Task: estimate the r2SCAN result for Co replacing Si at the (113) twin boundary in C54-phase TiSi$_{2}$ (one solute per 0.72 nm² of boundary, lattice parameters ordered a < b < c) (remark: not checked against measurements).
Answer: impurity segregation energy at the most favourable site with respect to a substitutional lattice site in bulk TiSi$_{2}$ (negative = exothermic) -2.51 eV